Computed values

compound  symmetry  case  functional  remark  result
Mo4S4Se3Te  P1  I substituting for S (site 1 of 4), 1 in 8  rVV10  doubtful: it relaxed to a cell whose proportions differ from the given one's by over 8%  substitution energy E_sub 1.60 eV
IrCoGe2  Fm-3m  (110) surface, 4.2 Å film  PBEsol  -  surface energy 0.97 J m⁻²